Relaxed structures from a DFT study of the aqueous oxidation of the Si-Si bond of SiH2(SiH3)-SiH3 (a cluster model of silicon) by H2O2; 1 further explicit water

They can include metastable forms and fragments. Learned potentials proposed many of the starting structures.

The reactants' complex (12 H, 3 O and 3 Si atoms, singlet), relaxed in B3LYP-D4 in a continuum of water:
18
pbc="F F F"
Si -2.219 -1.063 -0.703
Si -1.058 0.963 -0.939
Si -0.484 1.838 1.162
O 2.932 -0.005 -1.191
O 2.593 0.442 0.135
O 1.53 -1.777 1.239
H -1.363 -2.054 0.005
H -2.598 -1.632 -2.023
H -3.454 -0.859 0.1
H 0.158 0.734 -1.767
H -1.914 1.943 -1.664
H 0.463 2.977 1.035
H -1.718 2.329 1.833
H 0.127 0.796 2.024
H 2.156 0.268 -1.716
H 0.628 -1.945 0.923
H 2.196 -0.377 0.541
H 2.025 -2.578 1.005

The products' complex (12 H, 3 O and 3 Si atoms, singlet), relaxed in B3LYP-D4 in a continuum of water:
18
pbc="F F F"
Si 0.868 1.945 -1.279
Si 0.883 -0.401 -1.173
Si -2.112 -1.229 -0.942
O -0.54 -0.946 -0.49
O 1.763 0.847 2.651
O -0.062 -1.232 2.315
H 0.721 2.518 0.086
H 2.141 2.434 -1.873
H -0.266 2.415 -2.117
H 1.016 -0.993 -2.531
H 1.985 -0.902 -0.317
H -2.137 -2.19 -2.07
H -2.806 -1.791 0.237
H -2.749 0.044 -1.357
H 1.399 1.603 2.166
H 1.093 0.134 2.535
H -0.305 -1.188 1.369
H -0.892 -1.07 2.79

An intermediate (12 H, 3 O and 3 Si atoms, singlet), relaxed in B3LYP-D4 in a continuum of water:
18
pbc="F F F"
Si 1.905 1.339 -0.486
Si -0.403 1.512 -0.093
Si -1.588 0.18 -1.619
O -0.651 -1.532 -0.553
O -1.125 -1.744 0.825
O 0.904 -1.51 2.226
H 2.218 1.602 -1.918
H 2.69 2.306 0.33
H 2.391 -0.028 -0.157
H -0.78 2.953 -0.193
H -0.644 1.108 1.321
H -0.78 -0.573 -2.623
H -2.151 1.265 -2.533
H -2.861 -0.43 -1.149
H 0.882 -0.646 2.673
H -0.255 -1.659 1.449
H -1.433 -2.671 0.858
H 1.682 -1.472 1.643
